Simulation summary

- hexagonal Ru [#194], cleavage through a sheet of Y on Ru sites in the (0001) plane, 1 Y per 4 primitive in-plane unit cells (planar density 3.95 × 10¹⁴ cm⁻²), electrically neutral cell, fracture plane between layers initially 2.13 Å apart: r²SCAN+rVV10 on r²SCAN geometries (remark: the same calculation in r2SCAN missed its lab check) change in relaxed ideal work of fracture per Y atom (energy at the new surface minus that in the bulk, negative if embrittling) -2.85 eV, change in relaxed work of separation ΔW_sep/W_sep,0 relative to the pure crystal -27.6 %
- cubic Rh [#225], cleavage through a sheet of Y on Rh sites in the (111) plane, 1 Y per 4 primitive in-plane unit cells (planar density 4.0 × 10¹⁴ cm⁻²), electrically neutral cell, fracture plane between layers initially 2.19 Å apart: r²SCAN+rVV10 on r²SCAN geometries (remark: the same calculation in r2SCAN missed its lab check; r2SCAN probably overstates the clean faces' magnetism) change in relaxed ideal work of fracture per Y atom (energy at the new surface minus that in the bulk, negative if embrittling) -1.46 eV, change in relaxed work of separation ΔW_sep/W_sep,0 relative to the pure crystal -17.6 %